Mg5CdO6 [C2/m] by r2SCAN -> √⟨u²⟩ per Cartesian component for Mg at 298 K 0.068 Å, √⟨u²⟩ per Cartesian component for Cd at 298 K 0.062 Å, √⟨u²⟩ per Cartesian component for O at 298 K 0.068 Å
InAlSb2 [I-42d] by HSE06 + SOC -> intrinsic a-axis thermopower at 600 K -558 μV K⁻¹, intrinsic a-axis thermopower at 900 K -376 μV K⁻¹, intrinsic c-axis thermopower at 600 K -512 μV K⁻¹, intrinsic c-axis thermopower at 900 K -311 μV K⁻¹
Ag2PdP2O7 [C2/c], conduction electrons by HSE06 + SOC -> thermoelectric power (TEP) at 900 K with doping of 1e+18 per cubic centimetre -743 μV K⁻¹, thermoelectric power (TEP) at 900 K with doping of 1e+19 per cubic centimetre -545 μV K⁻¹, thermoelectric power (TEP) at 900 K with doping of 1e+20 per cubic centimetre -346 μV K⁻¹, thermoelectric power (TEP) at 900 K with doping of 1e+21 per cubic centimetre -146 μV K⁻¹
lithium monoboride [P6_3/mmc] by r2SCAN (remark: has imaginary modes) -> softest phonon mode frequency (negative if unstable) -99 1/cm, highest phonon frequency ω_max 1457 1/cm
AuRhS2 [R-3m], conduction electrons by r2SCAN + SOC (remark: The undoped crystal's own electrons and holes change the coefficient by 10 μV/K or more up to 10¹⁹ per cm³ at 900 K, and the second set's often at heavier doping and lower temperature too. Those values hang on the gap, and on giving electrons and holes the same relaxation time. r2SCAN usually makes a gap too narrow. HSE06 gives these bands a gap of 1.53 eV) -> thermoelectric power (TEP) at 900 K with doping of 1e+18 per cubic centimetre -398 μV K⁻¹, thermoelectric power (TEP) at 900 K with doping of 1e+19 per cubic centimetre -468 μV K⁻¹, thermoelectric power (TEP) at 900 K with doping of 1e+20 per cubic centimetre -288 μV K⁻¹, thermoelectric power (TEP) at 900 K with doping of 1e+21 per cubic centimetre -124 μV K⁻¹
LaRhIn [P-62m] by r2SCAN -> square root of the c-axis mean-square displacement (MSD) of La at 298 K 0.102 Å, √⟨u_⊥c²⟩ of La at 298 K 0.106 Å, square root of the c-axis mean-square displacement (MSD) of Rh at 298 K 0.118 Å, √⟨u_⊥c²⟩ of Rh at 298 K 0.121 Å, square root of the c-axis mean-square displacement (MSD) of In at 298 K 0.103 Å, √⟨u_⊥c²⟩ of In at 298 K 0.102 Å
NaDySe2 [R-3m], electrons by HSE06 -> thermoelectric power (TEP) at 300 K with doping of 1e+18 per cubic centimetre -519 μV K⁻¹, thermoelectric power (TEP) at 300 K with doping of 1e+19 per cubic centimetre -323 μV K⁻¹, thermoelectric power (TEP) at 300 K with doping of 1e+20 per cubic centimetre -143 μV K⁻¹, thermoelectric power (TEP) at 300 K with doping of 1e+21 per cubic centimetre -38 μV K⁻¹
Li2ZrTeO6 [R3] by r2SCAN (remark: without LO-TO splitting) -> top zone-centre optical mode 810 1/cm
tribarium tungstate [Fm-3m], conduction electrons by HSE06 + SOC -> thermoelectric power (TEP) at 900 K with doping of 1e+18 per cubic centimetre -705 μV K⁻¹, thermoelectric power (TEP) at 900 K with doping of 1e+19 per cubic centimetre -506 μV K⁻¹, thermoelectric power (TEP) at 900 K with doping of 1e+20 per cubic centimetre -311 μV K⁻¹, thermoelectric power (TEP) at 900 K with doping of 1e+21 per cubic centimetre -134 μV K⁻¹
Hg3Te2Cl2 [I2_13] by r2SCAN+rVV10 -> vib. free energy (50 K) 14 meV/atom, vib. free energy (100 K) 3 meV/atom, vib. free energy (200 K) -34 meV/atom, vib. free energy (298 K) -82 meV/atom, vib. free energy (600 K) -275 meV/atom, vib. free energy (1000 K) -591 meV/atom
FeTi3S6 [P-31c] by r2SCAN -> square root of the c-axis mean-square displacement (MSD) of Fe at 298 K 0.101 Å, √⟨u_⊥c²⟩ of Fe at 298 K 0.166 Å, square root of the c-axis mean-square displacement (MSD) of Ti at 298 K 0.080 Å, √⟨u_⊥c²⟩ of Ti at 298 K 0.095 Å, square root of the c-axis mean-square displacement (MSD) of S at 298 K 0.086 Å, √⟨u_⊥c²⟩ of S at 298 K 0.082 Å
Ag2GeTe2Se [Cmc2_1], conduction electrons by r2SCAN + SOC (remark: The undoped crystal's own electrons and holes change the coefficient by 10 μV/K or more up to 10¹⁹ per cm³ at 600 K and up to 10²⁰ at 900 K, and the second set's often at heavier doping and lower temperature too. Those values hang on the gap, and on giving electrons and holes the same relaxation time. r2SCAN usually makes a gap too narrow. HSE06 gives these bands a gap of 0.53 eV) -> thermoelectric power (TEP) at 600 K with doping of 1e+18 per cubic centimetre -135 μV K⁻¹, thermoelectric power (TEP) at 600 K with doping of 1e+19 per cubic centimetre -161 μV K⁻¹, thermoelectric power (TEP) at 600 K with doping of 1e+20 per cubic centimetre -138 μV K⁻¹, thermoelectric power (TEP) at 600 K with doping of 1e+21 per cubic centimetre -73 μV K⁻¹